{"compound": "titanium monosilicide (010)", "space_group": "Cmmm", "system": "thickness t = 8.2 Å", "method": "r²SCAN+rVV10", "remark": "doubtful: it includes the strain energy of another functional's geometry", "surface energy [J/m²]": 1.43}
{"compound": "ZnSn2O5 (001)", "space_group": "Cmcm", "system": "thickness t = 10.3 Å", "method": "DFT (PBE)", "remark": "doubtful: it includes the strain energy of another functional's geometry", "surface energy [J/m²]": 1.45}
{"compound": "TaNbO5", "space_group": "P21/m", "system": "(010) surface, 9.6 Å film", "method": "DFT (PBEsol)", "surface energy [J/m²]": 0.80}
{"compound": "δ′-NbN", "space_group": "P63/mmc", "system": "(10-10) surface, 12.8 Å film", "method": "r²SCAN+rVV10", "remark": "doubtful: it includes the strain energy of another functional's geometry", "surface energy [J/m²]": 2.80}
{"compound": "Ge3SSeTe (11-20)", "space_group": "P3m1", "system": "thickness t = 6.0 Å", "method": "DFT-LDA", "remark": "doubtful: it includes the strain energy of another functional's geometry", "surface energy [J/m²]": 0.56}
{"compound": "ordered YSc1.5Al0.5N3 (010)", "space_group": "C2/m", "system": "thickness t = 9.7 Å", "method": "r2SCAN meta-GGA", "surface energy [J/m²]": 2.34}
{"compound": "ordered In0.5Ga0.5Sb (11-20)", "space_group": "P3m1", "system": "thickness t = 4.5 Å", "method": "DFT (PBE)", "remark": "doubtful: it includes the strain energy of another functional's geometry", "surface energy [J/m²]": 0.31}
{"compound": "hcp ruthenium (10-10)", "system": "thickness t = 7.0 Å", "method": "EAM (force field)", "surface energy [J/m²]": 2.93}